Relaxed structures from a DFT study of SiMe3(NMe2) adsorbed on amorphous Si3N4 with 4.3 F and 4.3 NH per nm²

They can include metastable forms and reference structures, such as a clean host or a free molecule. Learned potentials proposed many of the starting structures, and made any amorphous part.

A slab (C5F5H33N42Si32), relaxed in r2SCAN+rVV10 with the first 39 atoms held:
117
Lattice="10.7284 0 0 0.5929 10.8538 0 0 0 30" pbc="T T F"
H 2.188 4.547 5
H 5.754 2.33 5.18
H 10.494 4.261 5.169
H 3.997 7.335 5.398
H 6.981 8.052 5.417
H 3.483 2.948 5.589
H 6.258 10.457 5.727
H 5.228 4.859 5.786
Si 1.007 4.577 5.898
H 1.956 8.568 6.009
H 10.335 1.802 6.179
N 3.734 6.919 6.282
Si 5.192 1.868 6.478
N 3.711 2.662 6.536
N 8.811 6.255 6.483
H 2.967 10.382 6.474
N 5.474 0.144 6.553
H 8.732 0.884 6.606
H 11.187 8.916 6.608
N 0.959 6.191 6.706
Si 7.428 7.49 6.714
N 8.138 0.096 6.828
Si 4.791 5.75 6.882
Si 2.231 7.385 6.867
N 10.335 8.554 7.019
N 1.193 3.546 7.276
Si 10.277 6.88 7.401
N 3.258 10.443 7.433
Si 10.619 2.415 7.501
N 6.178 6.616 7.522
Si 6.697 0.455 7.707
N 6.376 2.136 7.84
Si 2.889 3.427 7.774
Si 9.291 9.658 7.783
Si 8.696 4.95 7.914
N 7.897 8.588 7.904
N 9.094 3.269 7.985
N 3.942 4.813 8.137
N 2.371 7.853 8.543
Si 2.265 0.799 8.618
N 0.54 1.137 8.563
Si 3.483 9.262 8.636
Si 7.497 3.032 8.814
N 9.795 5.959 8.791
N 7.269 4.738 8.883
N 3.082 2.27 9.004
N 4.98 8.637 9.024
Si 6.639 8.919 9.036
Si 6.42 6.198 9.21
N 7.103 10.532 9.343
N 9.64 10.509 9.32
Si 3.924 5.097 9.826
N 3.425 10.564 9.809
Si 10.521 0.255 9.895
Si 1.958 7.073 10.11
N 7.056 7.579 10.066
N 5.009 6.292 10.239
N 2.297 5.341 10.284
N 7.795 2.447 10.415
Si 10.021 5.751 10.458
Si 8.419 10.33 10.529
Si 3.655 2.458 10.634
N 4.644 3.804 10.639
Si 4.693 7.945 10.635
N 0.959 9.681 10.625
N 11.098 7.056 10.744
N 10.5 4.108 10.825
N 3.03 7.998 11.146
N 4.745 1.272 11.223
Si 9.425 2.744 11.229
N 10.481 1.359 11.26
Si 1.429 4.245 11.346
Si 4.377 10.708 11.263
Si 10.635 8.566 11.441
N 8.952 8.853 11.379
Si 6.47 1.743 11.477
H 4.995 4.09 11.546
N 8.711 6.019 11.532
Si 7.92 7.505 11.502
N 2.208 2.71 11.575
N 5.279 9.277 11.605
N 7.362 0.377 11.898
Si 2.131 9.361 11.86
Si 1.273 1.397 12.212
H 8.621 5.39 12.318
N 2.93 10.842 12.315
H 5.59 9.15 12.56
F 6.317 2.799 12.664
F 8.982 3.059 12.728
F 1.397 4.937 12.785
F 7.013 7.531 12.82
H 7.856 10.76 12.808
N 0.863 8.78 12.882
H 0.979 8.072 13.594
F 0.798 1.769 13.676
H 4.618 1.435 14.12
H 8.883 0.787 14.284
H 9.366 9.259 14.352
H 4.47 9.449 14.369
H 7.484 1.77 14.706
N 7.761 10.535 14.819
H 5.691 8.281 14.908
C 8.029 0.862 14.963
H 7.934 8.436 14.991
C 8.551 9.33 15.079
C 4.756 1.353 15.2
C 5.138 9.177 15.191
H 5.273 2.252 15.54
H 3.758 1.354 15.65
Si 6.222 10.63 15.672
H 8.427 0.964 15.984
H 4.496 8.908 16.034
H 9.007 9.343 16.081
C 6.513 10.59 17.522
H 6.584 0.542 17.843
H 6.961 9.645 17.84
H 5.572 10.704 18.064

A slab (C5F5H33N42Si32), relaxed in r2SCAN+rVV10 with the first 39 atoms held:
117
Lattice="10.7284 0 0 0.5929 10.8538 0 0 0 30" pbc="T T F"
H 2.188 4.547 5
H 5.754 2.33 5.18
H 10.494 4.261 5.169
H 3.997 7.335 5.398
H 6.981 8.052 5.417
H 3.483 2.948 5.589
H 6.258 10.457 5.727
H 5.228 4.859 5.786
Si 1.007 4.577 5.898
H 1.956 8.568 6.009
H 10.335 1.802 6.179
N 3.734 6.919 6.282
Si 5.192 1.868 6.478
N 3.711 2.662 6.536
N 8.811 6.255 6.483
H 2.967 10.382 6.474
N 5.474 0.144 6.553
H 8.732 0.884 6.606
H 11.187 8.916 6.608
N 0.959 6.191 6.706
Si 7.428 7.49 6.714
N 8.138 0.096 6.828
Si 4.791 5.75 6.882
Si 2.231 7.385 6.867
N 10.335 8.554 7.019
N 1.193 3.546 7.276
Si 10.277 6.88 7.401
N 3.258 10.443 7.433
Si 10.619 2.415 7.501
N 6.178 6.616 7.522
Si 6.697 0.455 7.707
N 6.376 2.136 7.84
Si 2.889 3.427 7.774
Si 9.291 9.658 7.783
Si 8.696 4.95 7.914
N 7.897 8.588 7.904
N 9.094 3.269 7.985
N 3.942 4.813 8.137
N 2.371 7.853 8.543
Si 2.265 0.798 8.618
N 0.54 1.138 8.564
Si 3.483 9.262 8.636
Si 7.498 3.03 8.816
N 9.796 5.958 8.791
N 7.27 4.737 8.886
N 3.083 2.269 9.002
N 4.978 8.636 9.023
Si 6.637 8.918 9.033
Si 6.418 6.197 9.21
N 7.101 10.532 9.341
N 9.639 10.514 9.321
Si 3.921 5.101 9.826
N 3.424 10.565 9.81
Si 10.522 0.257 9.897
Si 1.956 7.077 10.112
N 7.056 7.578 10.062
N 5.008 6.294 10.239
N 2.295 5.345 10.284
N 7.796 2.436 10.416
Si 10.021 5.753 10.459
Si 8.416 10.337 10.525
Si 3.655 2.46 10.631
N 4.642 3.806 10.635
Si 4.695 7.947 10.638
N 0.957 9.681 10.624
N 11.095 7.06 10.744
N 10.497 4.11 10.831
N 3.031 8.002 11.147
N 4.742 1.276 11.224
Si 9.425 2.744 11.236
N 10.481 1.358 11.264
Si 1.429 4.247 11.347
Si 4.375 10.711 11.266
Si 10.63 8.571 11.444
N 8.944 8.859 11.383
Si 6.463 1.751 11.479
H 4.994 4.092 11.541
N 8.71 6.021 11.533
Si 7.916 7.504 11.498
N 2.208 2.713 11.568
N 5.278 9.282 11.605
N 7.354 0.382 11.906
Si 2.129 9.364 11.862
Si 1.274 1.402 12.213
H 8.63 5.402 12.328
N 2.928 10.845 12.317
H 5.653 9.178 12.541
F 6.311 2.827 12.646
F 8.976 3.048 12.734
H 7.76 10.688 12.747
F 1.401 4.939 12.786
F 6.993 7.519 12.804
N 0.86 8.787 12.882
H 0.959 8.093 13.609
F 0.815 1.794 13.674
H 9.19 0.199 13.929
H 4.943 0.862 14.215
H 9.159 8.007 14.219
H 4.909 9.431 14.512
H 6.552 1.417 14.694
N 6.858 10.182 14.811
C 5.765 0.699 14.922
C 9.063 0.25 15.012
H 6.106 8.219 14.999
C 5.785 9.248 15.148
H 8.835 1.286 15.271
C 8.953 8.143 15.281
H 10.036 0.016 15.452
H 8.231 7.384 15.587
Si 8.393 9.89 15.635
H 9.881 7.95 15.826
H 5.373 0.924 15.926
H 5.439 9.363 16.187
C 8.176 10.09 17.486
H 7.236 0.239 17.745
H 7.46 9.373 17.895
H 9.126 9.932 18.003

A slab (C5F5H33N42Si32), relaxed in r2SCAN+rVV10 with the first 39 atoms held:
117
Lattice="10.7284 0 0 0.5929 10.8538 0 0 0 30" pbc="T T F"
H 2.188 4.547 5
H 5.754 2.33 5.18
H 10.494 4.261 5.169
H 3.997 7.335 5.398
H 6.981 8.052 5.417
H 3.483 2.948 5.589
H 6.258 10.457 5.727
H 5.228 4.859 5.786
Si 1.007 4.577 5.898
H 1.956 8.568 6.009
H 10.335 1.802 6.179
N 3.734 6.919 6.282
Si 5.192 1.868 6.478
N 3.711 2.662 6.536
N 8.811 6.255 6.483
H 2.967 10.382 6.474
N 5.474 0.144 6.553
H 8.732 0.884 6.606
H 11.187 8.916 6.608
N 0.959 6.191 6.706
Si 7.428 7.49 6.714
N 8.138 0.096 6.828
Si 4.791 5.75 6.882
Si 2.231 7.385 6.867
N 10.335 8.554 7.019
N 1.193 3.546 7.276
Si 10.277 6.88 7.401
N 3.258 10.443 7.433
Si 10.619 2.415 7.501
N 6.178 6.616 7.522
Si 6.697 0.455 7.707
N 6.376 2.136 7.84
Si 2.889 3.427 7.774
Si 9.291 9.658 7.783
Si 8.696 4.95 7.914
N 7.897 8.588 7.904
N 9.094 3.269 7.985
N 3.942 4.813 8.137
N 2.371 7.853 8.543
Si 2.264 0.798 8.617
N 0.54 1.137 8.563
Si 3.483 9.262 8.635
Si 7.497 3.031 8.816
N 9.795 5.959 8.791
N 7.27 4.739 8.884
N 3.081 2.27 9.004
N 4.98 8.637 9.023
Si 6.639 8.92 9.035
Si 6.42 6.198 9.21
N 7.103 10.533 9.344
N 9.64 10.509 9.32
Si 3.924 5.097 9.826
N 3.423 10.564 9.808
Si 10.521 0.255 9.896
Si 1.959 7.073 10.11
N 7.053 7.581 10.068
N 5.009 6.291 10.239
N 2.298 5.341 10.284
N 7.793 2.446 10.417
Si 10.021 5.751 10.458
Si 8.419 10.329 10.53
Si 3.655 2.458 10.633
N 4.644 3.804 10.639
Si 4.696 7.945 10.635
N 0.958 9.681 10.627
N 11.099 7.055 10.744
N 10.499 4.109 10.826
N 3.032 7.999 11.145
N 4.745 1.272 11.218
Si 9.424 2.745 11.23
N 10.479 1.359 11.26
Si 1.429 4.245 11.346
Si 4.374 10.71 11.262
Si 10.636 8.565 11.442
N 8.954 8.852 11.38
Si 6.468 1.74 11.481
H 4.995 4.089 11.547
N 8.711 6.02 11.533
Si 7.92 7.506 11.502
N 2.208 2.711 11.573
N 5.275 9.28 11.605
N 7.358 0.372 11.9
Si 2.132 9.361 11.86
Si 1.272 1.398 12.211
H 8.621 5.391 12.32
N 2.928 10.844 12.313
H 5.623 9.171 12.547
F 6.316 2.793 12.67
F 8.981 3.058 12.729
F 1.397 4.937 12.785
F 7.01 7.534 12.818
H 7.883 10.756 12.813
N 0.867 8.776 12.882
H 0.985 8.063 13.588
F 0.799 1.774 13.675
H 4.542 0.999 13.935
H 8.967 0.725 14.244
H 9.477 9.2 14.367
H 5.369 8.585 14.521
H 7.59 1.7 14.751
N 7.871 10.465 14.842
C 8.147 0.787 14.964
C 4.743 1.125 15
H 8.029 8.366 14.954
H 5.226 2.095 15.13
C 8.65 9.25 15.082
H 3.773 1.167 15.503
C 5.424 8.96 15.544
Si 6.344 10.58 15.709
H 4.398 9.095 15.898
H 8.592 0.871 15.967
H 9.091 9.229 16.091
H 5.876 8.172 16.151
C 6.05 0.049 17.53
H 6.524 1.019 17.695
H 7.284 10.138 17.975
H 5.107 0.048 18.083

A slab (C5F5H33N42Si32), relaxed in r2SCAN+rVV10 with the first 39 atoms held:
117
Lattice="10.7284 0 0 0.5929 10.8538 0 0 0 30" pbc="T T F"
H 2.188 4.547 5
H 5.754 2.33 5.18
H 10.494 4.261 5.169
H 3.997 7.335 5.398
H 6.981 8.052 5.417
H 3.483 2.948 5.589
H 6.258 10.457 5.727
H 5.228 4.859 5.786
Si 1.007 4.577 5.898
H 1.956 8.568 6.009
H 10.335 1.802 6.179
N 3.734 6.919 6.282
Si 5.192 1.868 6.478
N 3.711 2.662 6.536
N 8.811 6.255 6.483
H 2.967 10.382 6.474
N 5.474 0.144 6.553
H 8.732 0.884 6.606
H 11.187 8.916 6.608
N 0.959 6.191 6.706
Si 7.428 7.49 6.714
N 8.138 0.096 6.828
Si 4.791 5.75 6.882
Si 2.231 7.385 6.867
N 10.335 8.554 7.019
N 1.193 3.546 7.276
Si 10.277 6.88 7.401
N 3.258 10.443 7.433
Si 10.619 2.415 7.501
N 6.178 6.616 7.522
Si 6.697 0.455 7.707
N 6.376 2.136 7.84
Si 2.889 3.427 7.774
Si 9.291 9.658 7.783
Si 8.696 4.95 7.914
N 7.897 8.588 7.904
N 9.094 3.269 7.985
N 3.942 4.813 8.137
N 2.371 7.853 8.543
Si 2.268 0.802 8.616
N 0.544 1.139 8.562
Si 3.481 9.265 8.639
Si 7.495 3.033 8.816
N 9.793 5.96 8.791
N 7.269 4.739 8.883
N 3.087 2.272 9.004
N 4.98 8.644 9.031
Si 6.64 8.916 9.038
Si 6.418 6.198 9.211
N 7.108 10.531 9.346
N 9.651 10.509 9.314
Si 3.922 5.096 9.828
N 3.425 10.57 9.807
Si 10.534 0.249 9.897
Si 1.952 7.076 10.111
N 7.059 7.576 10.067
N 5.005 6.295 10.234
N 2.295 5.342 10.286
N 7.785 2.447 10.419
Si 10.016 5.752 10.458
Si 8.43 10.33 10.515
Si 3.658 2.458 10.634
N 4.644 3.807 10.649
Si 4.681 7.945 10.636
N 0.97 9.679 10.634
N 11.093 7.057 10.744
N 10.491 4.106 10.818
N 3.022 7.996 11.149
N 4.747 1.268 11.221
Si 9.422 2.741 11.23
N 10.481 1.358 11.257
Si 1.422 4.238 11.336
Si 4.371 10.706 11.263
Si 10.635 8.571 11.44
N 8.952 8.861 11.372
Si 6.463 1.749 11.487
N 8.707 6.023 11.536
Si 7.922 7.512 11.503
N 2.207 2.708 11.569
H 4.966 4.106 11.565
N 5.272 9.271 11.614
N 7.383 0.387 11.889
Si 2.132 9.351 11.897
Si 1.271 1.395 12.209
H 8.63 5.403 12.331
N 2.93 10.844 12.318
H 5.449 9.115 12.599
F 6.309 2.773 12.697
F 8.979 3.048 12.729
F 1.369 4.92 12.78
F 7.049 7.566 12.844
H 7.971 10.749 12.769
N 0.837 8.791 12.887
H 3.688 6.126 13.014
H 0.951 8.118 13.63
F 0.805 1.773 13.674
H 5.262 6.143 13.836
C 4.203 5.901 13.95
H 4.125 4.825 14.131
H 4.759 10.105 14.457
H 5.504 8.484 14.552
H 0.999 6.435 14.729
N 3.439 8.553 14.983
C 4.766 9.153 15.003
H 2.455 10.401 15.155
Si 3.404 6.836 15.358
C 1.636 6.287 15.601
H 1.493 9.015 15.659
C 2.498 9.435 15.667
H 1.635 5.21 15.789
H 5.111 9.375 16.026
H 1.171 6.769 16.463
H 2.784 9.621 16.714
H 5.403 6.746 16.849
C 4.346 6.484 16.939
H 4.295 5.423 17.193
H 3.936 7.044 17.784
